First-principles data

* HfZr$_2$O (Pnna), V$_\text{O}^{×}$ defect, 32-atom host supercell, chemical potentials taken from the elemental phases: r2SCAN ΔE$_f$ 5.99 eV
* ordered Sn$_{0.5}$Ge$_{0.25}$Si$_{0.25}$ (110) surface (I$\bar{4}$2d), H-terminated 4.3 Å slab: r2SCAN+rVV10+SOC valence band maximum below the vacuum level 5.03 eV
* Ba$_2$LaAu (P4mm), Cd$_\text{Au}$ defect, 1 of 8 replaced: PBEsol DOS near E$_F$ (about ±0.4 eV) 1.319 states/eV per atom
* Y$_6$NiSiGe (P$\bar{6}$): r2SCAN DOS near E$_F$ (about ±0.4 eV) 1.171 states/eV per atom, G$_{VRH}$ 25.42 GPa, Hill-averaged Young's modulus 67.35 GPa, energy relative to the composition-weighted average of Y$_6$NiSi$_2$ and Y$_6$NiGe$_2$ in their P$\bar{6}$2m forms -0.602 meV atom⁻¹, ν (Hill average) 0.325, longitudinal sound speed in the polycrystalline material 4.374 km/s
* Cs$_2$SnCl$_3$Br (100) surface (I4mm), d$_{slab}$ = 8.2 Å: PBEsol+D3 computed direct band gap 2.119 eV
* orthorhombic CdSnSCl₂ (Cmcm), chlorine-site oxygen (OCl), 1 out of 12: mBEEF (remark: doubtful: it includes the strain energy of another functional's geometry) substitution energy E$_{sub}$ 0.79 eV
* LaRu$_2$GeN (Cmcm), V$_\text{Ru}^{×}$ defect, 30-atom host supercell, chemical potentials taken from the elemental phases: HSE06 (remark: doubtful: it includes the strain energy of another functional's geometry) ΔE$_f$ 1.63 eV
* HfTaSnS$_6$ (P3m1), V$_\text{S}^{×}$ defect (site 1 of 6), 36-atom supercell: HSE06+D3(BJ) DOS near E$_F$ (about ±0.4 eV) 0.251 states/eV per atom
* SrTaF$_7$ (010) surface (P2$_1$/m), d$_{slab}$ = 14.4 Å: PBEsol electron affinity 3.84 eV
* YSc4 (I4/mmm), neutral Y vacancy, 25-atom cell: PBEsol DOS near E$_F$ (about ±0.4 eV) 1.800 states/eV per atom
* Mn$_2$ZnC (11$\bar{2}$0) surface (R3m), d$_{slab}$ = 7.0 Å: HSE06 DOS near E$_F$ (about ±0.2 eV) 0.211 states/eV per atom, spin polarization around the Fermi energy 16.34 %, max. atomic spin moment m$_s$ 3.280 Bohr magnetons
* Ga6As5Sb (Pmm2), neutral Sb-on-As antisite (site 2 of 3), 24-atom cell: HSE06 computed largest E$_g$ near the Fermi energy 0.987 eV, computed gap between the highest occupied and lowest unoccupied levels 0.987 eV
* YPt$_2$B$_2$C (I4/mmm): HSE06 DOS near E$_F$ (about ±0.4 eV) 0.258 states/eV per atom, G$_{VRH}$ 94.06 GPa, Hill-averaged Young's modulus 246.8 GPa, C$_{11}$ 328.1 GPa, C$_{12}$ 184.1 GPa, C$_{13}$ 137.2 GPa
* MnP-type VS (010) surface, d$_{slab}$ = 4.7 Å: HSE06 (remark: doubtful) electron affinity 3.97 eV
* TlLaInCuCl$_6$ (R3): HSE06 computed band gap 2.88 eV
* PoSbBr (P3m1), Sc$_\text{Po}$ defect, 1 of 9 replaced: TASK net spin magnetic moment per cell 0.991 Bohr magnetons, max. atomic spin moment m$_s$ 0.118 Bohr magnetons
* TiNb$_4$ (100) surface (C2/m), d$_{slab}$ = 20.2 Å: LDA (remark: doubtful: it includes the strain energy of another functional's geometry) surface energy σ 2.69 J/m2
* Sr$_2$In (P31m): r2SCAN DOS near E$_F$ (about ±0.4 eV) 0.832 states/eV per atom
* InSbSeTe2 (R-3m), sheet, 1 layer: GW (G0W0@r2SCAN) computed direct band gap 1.464 eV
* AgZn5 (P-62m), neutral Zn vacancy (next to 2 Ag and 10 Zn), 36-atom cell: HSE06 DOS near E$_F$ (about ±0.4 eV) 0.171 states/eV per atom
* GaB$_2$As$_2$Sb (100) surface (Imm2), d$_{slab}$ = 3.5 Å: r2SCAN surface energy σ 0.58 J/m2
* CrIrGa$_2$ (Fm$\bar{3}$m), Al$_\text{Ga}$ defect, 1 of 16 replaced: r2SCAN unit-cell parameter a 6.077 angstrom, mean distance between the dopant and its 8 nearest neighbours 2.632 angstrom, atomic volume change ΔΩ/Ω$_0$ -0.185 %
* Pd2Sn (Pnma), (010) surface, 8.7 Å film: HSE06 work function 4.63 eV
* RbTlO (110) surface (C2/m), d$_{slab}$ = 10.6 Å: HSE06 computed direct band gap 2.370 eV